Simulation summary

Task: estimate the r2SCAN meta-GGA result for N₄UZr₃ (P2/c, no. 13).
Answer: mean Bader effective charge Q_B of U 1.81 e, mean Bader effective charge Q_B of Zr 1.94 e and mean Bader effective charge Q_B of N -1.91 e

Q: What does r2SCAN meta-GGA give for potassium hexafluorogermanate (K₂GeF₆) (P6₃mc, no. 186)?
A: The mean Bader effective charge Q_B of K is 0.91 e, the mean Bader effective charge Q_B of Ge is 2.78 e and the mean Bader effective charge Q_B of F is -0.77 e.